BaAlInPo4 (P4222) by SOGGA -> energy relative to the ordered I222 structure 1.883 meV/atom